DFT results

formula  system  theory  remark  result
unsupported (110) nanosheet comprising 7 cationic layers of m-HfO2 (P21/c)  bare  one-shot HSE06 on r2SCAN+rVV10 orbitals and geometries  not checked against measurements  γ_surf (mean of both faces) 1.71 J/m^2; ΔE vs. bulk monoclinic (P21/c) 575.6 meV per cation
isolated slab with 5 metal-atom layers built from bulk P42/nmc ZrO2 in the (101) orientation  indexed on a 3.6 × 3.6 × 5.2 Å cell, with 1 H2O taken up on each face per 45 Å² cell  r2SCAN+rVV10  this method missed its lab check  γ_surf (mean of both faces, relative to the crystal and free H2O at 0 K) 0.86 J/m^2; binding energy per adsorbed H2O relative to the pristine film (negative for favorable binding) -1.716 eV
vacuum-separated Hf0.5Zr0.5O2 (001) slab containing 2 cation planes and constructed from the non-centrosymmetric orthorhombic structure (space group Pca2_1)  polar axis c, Hf and Zr in alternate planes, with 1 × (F⁻ added on the positive face and O replaced by F on the negative face) per 26 Å² cell  LDA on r2SCAN+rVV10 geometries  not checked against measurements; it may have no barrier to the lower form; only metastable  γ_surf (mean of both faces, relative to the crystal and free HF and H2O at 0 K) 1.05 J/m^2; relative energy (references: monoclinic P21/c bulk, free HF and free H2O, 0 K) 909.3 meV per cation; vacuum level offset ΔE_vac (positive polar face minus negative polar face) 0.03 eV